{"compound": "adsorbate-free Rh(111)", "system": "reaction Cu(acac)2 → Cu(acac)* + acac* (dissociative adsorption), lateral cell area of 0.99 nm²", "method": "r2SCAN+rVV10", "remark": "crowded by its periodic images; r2SCAN+rVV10's magnetism here may be an artefact; the saddle covers only a later part of the step", "net Bader charge of the reacting Rh atom at the saddle point [e]": 0.21, "net Bader charge of the reacting Cu atom at the saddle point [e]": 0.70}